Calculated properties

Compound	Space group	System	Functional	Remark	Result
conversion of surface-bound CH<sub>3</sub>CH<sub>2</sub>OH to surface-bound CH<sub>3</sub>CH<sub>2</sub>O and one H adatom on Rh(111) with acac preadsorbed at an areal density of 1.9 nm⁻²	-	1.57 nm² cell, acac: acetylacetonate	RPBE//rev-vdW-DF2	the barrier may be too high, as the path starts above the reactants' lowest state	E<sub>TS</sub> − E(separately adsorbed products) 0.81 eV
BN (boron nitride)	F-43m	O–H defect pair (O<sub>N</sub>–H<sub>i</sub>), charge +1, spin 1/2, about C3v symmetry, nucleus: B with 1 H at 1.22 Å and 3 N at 1.51 Å, 1.22 Å from the atom with the most spin	DFT-HSE06	this charge is never the stable one; in a test radical the isotropic part was over 25% off the all-electron value	smallest-magnitude principal value of the ¹¹B hyperfine tensor 24.2 MHz; principal ¹¹B hyperfine coupling constant with the second-largest absolute value 24.2 MHz; ¹¹B hyperfine tensor eigenvalue of largest magnitude 147 MHz; core spin-polarisation contribution to the ¹¹B Fermi contact term -54.1 MHz
monoclinic zirconium oxide	-	C–C defect pair (C<sub>O</sub>–C<sub>O</sub>), charge -1, spin 1/2, on the O site with 4 Zr at a mean 2.21 Å and the O site with 3 Zr at a mean 2.09 Å, about C1 symmetry, nucleus: Zr with 6 O at 2.11 to 2.21 Å and 1 C at 2.41 Å, 2.95 Å from the atom with the most spin	r2SCAN on HSE06 geometries	hardly checked against measurements for such a metal; this charge is never the stable one; much of the isotropic part may be the PAW potential's error; the isotropic part is numerically unsure by about 3 MHz; the orbital term is left out, and may be large; the isotropic part lacks core polarization; in a test radical the isotropic part was over 25% off the all-electron value	⁹¹Zr isotropic hyperfine coupling constant -32.9 MHz
ordered Mg<sub>0.5</sub>Zn<sub>0.5</sub>Se	P-4m2	W interstitial, alloy with ordered site occupancies	DFT-HSE06	a lower state may be missing; this method missed its lab check on levels	full width at half maximum of the emission band at 300 K for hole capture at charge +1 0.34 eV
TiSi (titanium monosilicide)	Pnma	isolated [010] nanowire with a diameter of 1.02 nm, made, 20 atoms per unit cell, composition Ti<sub>10</sub>Si<sub>10</sub>	DFT-r2SCAN	magnetic here, unlike the bulk, perhaps spuriously; another spin state competes	N(E<sub>F</sub>) 0.275 states/(eV atom)
reaction AlCpCl* → AlCl* + (Cp)* on Al/Ru-terminated RuAl(110)	-	-	optB88-vdW//rev-vdW-DF2	the same calculation in rev-vdW-DF2 missed its lab check; an adsorbate's ring lies on the surface, and has nearly left its metal	activation barrier relative to the adsorbed reactant 0.15 eV
SiO<sub>2</sub>(101) (α-cristobalite, 4.9 single silanols/nm²)	-	band of the symmetric C-H stretch of CH2 bonded to C and Zn (one mode per cell) at the reacting site after the step Hf-O-H* + ZnEt2 → Hf-O-ZnEt* + C2H6 (earlier: HfCl4 binds at O-H and loses Cl as HCl, then H2O replaces the grafted group's Cl with OH, releasing HCl (three times)), cell area 1.6 nm²	DFT-PBEsol	such values missed their lab check in r2SCAN+rVV10; another conformer than in r2SCAN+rVV10; the product may have lower forms	harmonic frequency ω 2951 cm⁻¹
a Si dangling bond (backed by two O and one Si) near the interface of SiO2 on Si(001) (model 2)	-	0.9 Å into the amorphous SiO2 from interface 1, total charge 0, reaction: Si-H + H2S → Si-SH + H2	RPBE	one path at one site in one model; not checked against measurements	energy of the reaction's starting structure, taking the isolated uncharged passivated site plus H<sub>2</sub>S in vacuum as zero 0.74 eV; E(TS) w.r.t. isolated passivated site (q = 0) + gas-phase H<sub>2</sub>S 2.30 eV; E<sub>FS</sub> relative to isolated neutral passivated site + H<sub>2</sub>S(g) 1.14 eV
interstitial F at the coincidence interface of B20 CoSi(001) with two sheets of graphene	-	solute coverage of one atom per 0.77 nm², surface unit cells matched 4:15, relative rotation 15°, 0.8% and -3% strain on graphene	r2SCAN+rVV10	the same calculation in r2SCAN missed its lab check; an idealized interface, with no sites tried inside the graphene; r2SCAN probably overstates its magnetism; may not be fully relaxed; the host has moments that may be an artifact; the interface was relaxed in a higher electronic state	change in Griffith work of interfacial separation per solute atom (Rice-Wang, negative if embrittling), solute on the CoSi fracture surface -0.64 eV; segregation-induced change in W<sub>sep</sub> per unit area (solute staying on the CoSi fracture surface) -0.13 J/m2
O on N's site with added H near the interface of Si3N4 on the polar faces of GaN	-	interface 1 (Si<sub>3</sub>N<sub>4</sub> on Ga-polar GaN(0001)), 1.4 Å into the GaN	DFT-HSE06	one site in one model; its depth differs with its charge; not checked against measurements	binding energy relative to an isolated H atom (positive if bound) with the Fermi level at the valence band maximum of GaN 4.43 eV; energy released on binding a free H atom with the Fermi level in the middle of the GaN band gap 2.83 eV
wurtzite GaN with Gd on 33.3% of the cation sites	-	(0001) film at +3% biaxial strain, one quasi-random Ga32Gd16N48 cell, uniform polarization reversal through the layered hexagonal structure	r2SCAN+rVV10	this method missed its lab check; real films switch at far lower fields	intrinsic coercive field from max. dE/dP along the path, forward switching 23.4 MV/cm; ideal coercive field from the steepest point of the switching energy profile, backward 23.7 MV/cm
amorphous In-Ga-Zn-O (In:Ga:Zn = 1:4:1)	-	O atom (bonded to 3 Ga; 3.43 Å from the defect) at an O vacancy (charge +2; the missing O was bonded to 2 Ga and 2 Zn; nearest metals Ga at 2.0 Å, Zn at 2.4 Å, Ga at 2.8 Å, Zn at 2.9 Å and Zn at 3.3 Å)	HSE06 on r2SCAN geometries	such values missed their lab check; a learned potential made the glass	electric quadrupole coupling constant C_Q of the O-17 nucleus 5.86 MHz
aqueous conversion of [Bi(H2PO4)2(H2O)4]⁺ (distorted pentagonal pyramidal, singlet, ligand bound by 2 phosphoryl O, protonated at phosphoryl O ×4) to [Bi(H2PO4)2(H2O)3]⁺ (square pyramidal, singlet, ligand bound by 2 phosphoryl O, protonated at phosphoryl O ×4)	-	balanced by liquid water; ligand, in any protonation state: phosphate	ωB97M-V/SMD//B3LYP-D4 with no outer waters	not checked against measurements	ΔG° at 25 °C 7.8 kJ mol⁻¹
HF<sub>2</sub>⁻ attack on a SiF<sub>3</sub>-NHBH<sub>2</sub> cluster representing SiBN with Si–N bond rupture in aqueous medium	-	associative pathway, 3 additional explicit waters, etchant concentration 1 mol/L	ωB97M-V/SMD//B3LYP-D4	this method missed its lab check; no saddle was found, so a constrained structure stands in for it	electronic energy of TS1 (Si–F bond formation) relative to the isolated reactants -28.8 kJ mol⁻¹
Pt at the Σ19 (116)[1-10] symmetric tilt grain boundary in bcc Mo	-	most stable interstitial site, one solute atom per 0.61 nm²	DFT-r2SCAN	this method missed its lab check	energy of the segregated solute minus that of the solute on a substitutional site in bulk Mo -1.62 eV
InGaZnO4	P2/m	Hf on In's site next to interstitial O, with its cations ordered, on the In site with 6 O neighbours at a mean 2.19 Å, net spin 0 μB at charge +1 and 1 μB at charge 0, in a metastable form at charge +1	DFT-HSE06	a lower electronic state was found; one charge is never the lowest (negative U); such values missed their lab check	E<sub>rel</sub> (q = +1, from the q = 0 geometry) 2.63 eV; S (q = +1, from the q = 0 geometry) 50; energy of the effective phonon mode at charge +1, 1D configuration coordinate for the +1/0 transition 52 meV; energy of the effective phonon mode at charge 0, 1D configuration coordinate for the +1/0 transition 34 meV
HfSiO4	I41/amd	F on O's site next to a vacancy of O, charge -2, spin 1/2, about Cs symmetry, nucleus: F with 2 Hf at 2.06 to 2.23 Å, part of the defect, 4.36 Å from the atom with the most spin	DFT-HSE06	-	spin density integrated over the atom's Voronoi cell -0.001 electrons; p-projected spin magnetization within the atom's PAW sphere -0.001 electrons
TiC (titanium monocarbide)	Fm-3m	V_Ti–P complex, P adjacent to 4 C, with C of the host shifted off the regular lattice sites	DFT-r2SCAN	rough, from a coarse k-mesh	defect relaxation volume 2.7 Å^3
hydroxylated monoclinic HfO2(-111), with 2.3 terminal OH and 2.3 bridging OH per nm²	-	surface O atom (bonded to H and Hf, and to Ga of the adsorbate; 0.1 Å above the adsorbate-free surface's top heavy atom) beside the adsorbed product of the step O-GaEt2* + H2O → O-GaEt(OH)* + C2H6 (earlier: GaEt3 binds at O-H and loses Et as C2H6), coverage 0.76 per nm²	HSE06 ΔSCF on r2SCAN+rVV10 geometries	its lab check passed, but had no case like this; the product may have lower forms	O 1s core-level binding energy (CLBE, from the surface's pre-adsorption vacuum level, aligned to one measured peak) 537.37 eV; O 1s CLS relative to the substrate component 2.17 eV
amorphous In-Ga-Zn oxide (In:Ga:Zn = 1:3:2)	-	O atom (neighbours Ga at 1.93 Å (which has 4 O), Zn at 2.02 Å (4 O), Zn at 2.02 Å (4 O), In at 2.11 Å (4 O); 3.98 Å from the defect) at an O vacancy (charge 0; the missing O was bonded to 1 In, 2 Ga and 1 Zn; nearest metals In at 1.6 Å, Ga at 2.0 Å, Zn at 2.1 Å, Ga at 2.2 Å and Zn at 3.6 Å)	LAK ΔSCF on r2SCAN geometries	not checked against measurements; a learned potential made the glass	core-electron binding energy shift ΔCEBE of O 1s from the O mean in the defect-free film 0.24 eV
tetragonal (P42/nmc) Hf0.5Zr0.5O2 with S on 1.56% of the anion sites	-	stress-free, one quasi-random Hf16Zr16O63S cell	HSE06 on r2SCAN+rVV10 geometries	the same calculation in r2SCAN+rVV10 missed its lab check	energy relative to the polar orthorhombic Pca2_1 phase 52.5 meV per formula unit
amorphous Ga-Zn-O with Ga:Zn = 5:1	-	O atom (bonded to 2 Ga and 1 Zn; 3.14 Å from the defect) at an O vacancy holding one H (charge +1; as H on metal; the missing O was bonded to 3 Ga; nearest metals Ga at 1.8 Å, Ga at 1.8 Å, Ga at 2.0 Å, Zn at 2.9 Å and Ga at 3.0 Å)	DFT-r2SCAN	such values missed their lab check; a learned potential made the glass	electric quadrupole coupling constant C_Q of the O-17 nucleus 5.76 MHz; electric field gradient asymmetry parameter 0.25
third transition state in the aqueous cleavage of the Ge-Ge bond of Ge(GeH3)(OH)2-GeH3 (a cluster model of germanium) by HF2⁻	-	no further explicit waters, etchant at 1 mol/L, associative path; at this point: 2 H transfers	B3LYP-D4/C-PCM	-	Ge–Ge_LG distance (LG: leaving group) 4.170 Å; abs(ν<sub>imag</sub>) 1353 cm⁻¹
the reaction CH3OH* → CH2OH* + H* on Ru(0001) precovered with 5.9 CH3 per nm²	-	1.02 nm² cell	RPBE//rev-vdW-DF2	-	E<sub>TS</sub> − E(separately adsorbed products) 0.94 eV; coverage-induced shift of the transition-state energy from its clean-surface value, both relative to the gas phase 0.38 eV